First-principles data

Calculations on Ti3CrGe4 (titanium chromium germanide) [#166] with SCAN+rVV10 (remark: doubtful: it includes the strain energy of another functional's geometry) yield an enthalpy of formation of -0.39 eV atom⁻¹.

Calculations on Al4NbC5 (aluminum niobium carbide) [#87] (lattice fixed to that of Hf4NbC5) with PBEsol yield an electronic density of states near the Fermi level (within about 0.2 eV) of 0.553 states/eV per atom.